We ran PBE+D3 on AlB5N5P (#38) and found that its electron effective mass m* is 0.47 m_e.

We ran DFT-PBEsol on Sc2InGaO6 (scandium indium gallium oxide) (#164) ((0001)-plane biaxial strain: +0.8%) and found that its electron effective mass m* is 0.29 m_e.

When Ge4SSe2Te (Pm) (+3.6% uniaxial strain along [100]) is calculated with DFT (LDA), the electron effective mass m* is 0.26 m_e.

We ran DFT-PBEsol on TaNb2VO10 (tantalum niobium vanadium oxide) (#81) ((001)-plane biaxial strain: -1.2%) (remark: doubtful) and found that its electron effective mass m* is 1.13 m_e.

We ran DFT (LDA) on MgHgSeTe (#25) (in the unit cell of MgMnSeTe) and found that its electron effective mass m* is 0.07 m_e.

We ran DFT (LDA) on w-boron nitride (uniaxial [0001] strain of -3%) and found that its electron effective mass m* is 0.40 m_e.

When CaHfO2S (#123) is calculated with DFT-PBEsol, the electron effective mass m* is 0.42 m_e.

When Al3GaO6 (R3) is calculated with MS2, the electron effective mass m* is 0.37 m_e.

When InGaAlP3 (indium gallium aluminum phosphide) (#156) (+1.2% shear deformation between [1-100] and [0001]) is calculated with DFT (LDA), the electron effective mass m* is 0.11 m_e.

When W3MoO12 (I4mm) is calculated with r²SCAN+rVV10 (remark: doubtful), the electron effective mass m* is 0.25 m_e.

When ScSbO4 (#65) (+3.6% shear deformation between [001] and [010]) is calculated with DFT (LDA), the electron effective mass m* is 0.32 m_e.

When GeHf2O6 (#21) (at 0.5 GPa) is calculated with DFT-PBEsol, the electron effective mass m* is 0.62 m_e.